First-principles data

When Ti$_{4}$Al$_{2}$CN (#164) is calculated with TPSS, the DOS near E$_{F}$ (about ±0.2 eV) is 0.436 states/eV per atom.
When Ti$_{3}$MoN$_{4}$ (titanium molybdenum nitride) (#65) is calculated with PBEsol, the DOS near E$_{F}$ (about ±0.2 eV) is 0.422 states/eV per atom.
We ran PW91 on the Gd-Ag-Al compound GdAgAl$_{3}$ (#107) (remark: doubtful) and found that its DOS near E$_{F}$ (about ±0.2 eV) is 0.285 states/eV per atom and its spin polarization near E$_{F}$ is -23.84 %.
When the Li-In-Ga compound Li$_{2}$InGa (#194) (P = 2 GPa) is calculated with LDA, the DOS near E$_{F}$ (about ±0.2 eV) is 0.097 states/eV per atom.
When SnPtTe4 (P2/m) is calculated with PBE+D3(BJ), the DOS near E$_{F}$ (about ±0.2 eV) is 0.369 states/eV per atom.
When C15 ZrZn$_{2}$ (#227) (ε_[001] = -2%, uniaxial) is calculated with PBEsol, the DOS near E$_{F}$ (about ±0.2 eV) is 1.213 states/eV per atom and the energy relative to the unstrained structure is 3.703 meV per atom.
When In (I4/mmm) is calculated with r2SCAN, the DOS near E$_{F}$ (about ±0.2 eV) is 0.414 states/eV per atom and the mean magnitude of the group velocity on the Fermi surface is 16.02 10⁵ m/s.
When Ca$_{2}$CuO$_{2}$Cl$_{2}$ (#139) (+2.4% shear deformation between [110] and [001]) is calculated with PBE+D3(BJ), the DOS near E$_{F}$ (about ±0.2 eV) is 0.126 states/eV per atom, the energy relative to the unstrained structure is 0.774 meV per atom and the shear stress is 0.648 GPa.
When Ni2CoInSb (P3m1) is calculated with PBEsol, the DOS near E$_{F}$ (about ±0.2 eV) is 0.760 states/eV per atom.
When NbMoS4 (Cm) (on the lattice of NbMoSe4) is calculated with r²SCAN+rVV10+SOC, the DOS near E$_{F}$ (about ±0.2 eV) is 0.369 states/eV per atom.
We ran rSCAN on CsLaIrO$_{4}$ (cesium lanthanum iridium oxide) (#107) and found that its DOS near E$_{F}$ (about ±0.2 eV) is 0.680 states/eV per atom.
When HfSeTe (P3m1) is calculated with PBE+D3(BJ), the DOS near E$_{F}$ (about ±0.2 eV) is 0.217 states/eV per atom, the mean magnitude of the group velocity on the Fermi surface is 4.180 10⁵ m/s, the Voigt–Reuss–Hill shear modulus is 23.86 GPa, the VRH Young's modulus is 57.30 GPa, the C$_{11}$ is 87.91 GPa and the C$_{12}$ is 15.62 GPa.
We ran PBEsol on CdMgSe$_{2}$ (cadmium magnesium selenide) (#187) (remark: doubtful) and found that its DOS near E$_{F}$ (about ±0.2 eV) is 0.073 states/eV per atom.
We ran rev-vdW-DF2 on the La-Pt-In compound LaPt$_{4}$In (#216) (+1% isotropic strain within the (001) plane) and found that its DOS near E$_{F}$ (about ±0.2 eV) is 0.464 states/eV per atom.
We ran LDA on a sheet of YCI (+3% uniaxial strain in its plane, at right angles to a shortest lattice vector) and found that its DOS near E$_{F}$ (about ±0.2 eV) is 0.304 states/eV per atom, its energy relative to the unstrained structure is 4.352 meV per atom and its uniaxial membrane stress (negative in compression) is 1.990 N/m.
When α′-CoFe is calculated with PBEsol, the DOS near E$_{F}$ (about ±0.2 eV) is 0.825 states/eV per atom, the mean magnitude of the group velocity on the Fermi surface is 3.618 10⁵ m/s, the spin polarization near E$_{F}$ is -62.20 %, the Voigt–Reuss–Hill shear modulus is 98.41 GPa, the VRH Young's modulus is 256.1 GPa and the C$_{11}$ is 289.6 GPa.
We ran rSCAN on PtNiSi (I-4m2) and found that its DOS near E$_{F}$ (about ±0.2 eV) is 0.493 states/eV per atom and its mean magnitude of the group velocity on the Fermi surface is 5.821 10⁵ m/s.
We ran PBEsol on In4P3As (R-3m) (-2.4% biaxial strain in the (10-10) plane) and found that its DOS near E$_{F}$ (about ±0.2 eV) is 0.476 states/eV per atom, its energy relative to the unstrained structure is 10.20 meV per atom and its mean biaxial stress (tension positive) is -3.374 GPa.
We ran PBEsol on WMoN$_{2}$ (tungsten molybdenum nitride) (#25) (remark: doubtful: the average over energy may be far from the value at the Fermi level itself, and can even change the other way) and found that its DOS near E$_{F}$ (about ±0.2 eV) is 0.509 states/eV per atom.
We ran PBE on the Nb-Ta compound NbTa (#65) (fixed NbMo cell) and found that its DOS near E$_{F}$ (about ±0.2 eV) is 1.307 states/eV per atom and its mean magnitude of the group velocity on the Fermi surface is 5.684 10⁵ m/s.
When BiFe$_{2}$SbO$_{6}$ (#8) is calculated with LDA (remark: doubtful), the DOS near E$_{F}$ (about ±0.2 eV) is 0.160 states/eV per atom and the spin polarization near E$_{F}$ is -15.05 %.
When PtNiSi4 (R-3m) is calculated with PBE, the DOS near E$_{F}$ (about ±0.2 eV) is 0.335 states/eV per atom.
We ran LAK on TiTa$_{2}$C$_{3}$ (titanium tantalum carbide) (#164) and found that its DOS near E$_{F}$ (about ±0.2 eV) is 0.286 states/eV per atom.
We ran LDA on TiTaGe2Si2 (C2) and found that its DOS near E$_{F}$ (about ±0.2 eV) is 0.304 states/eV per atom.